Computed values

Q: What does r²SCAN give for SrCu4Zn9 (I4/mcm)?
A: The real permittivity ε′ at 633 nm is -10 and the imaginary part of the dielectric function at 633 nm is 16.

Task: estimate the r2SCAN+rVV10 shifted to the HSE06 gap result for Cd(BrO3)2·2H2O (P212121).
Answer: index of refraction for a-polarized light (589 nm) 1.78, refractive index along the b axis at 589 nm 1.89 and refractive index n_c at 589 nm 1.83

Task: estimate the r²SCAN result for Pd9AgZn2 (P4/mmm).
Answer: elastic shear modulus 40.2 GPa, modulus of elasticity in tension 111 GPa, Poisson's ratio ν 0.39, density 11.2 g/cm^3, bulk modulus 166 GPa and universal anisotropy index A^U 1.9

Task: estimate the r²SCAN result for Pd7AuTe2 (I4/mmm).
Answer: number of 5p electrons per tellurium atom in filled states 4.0 and occupied Te 5p band center relative to the Fermi level -4.96 eV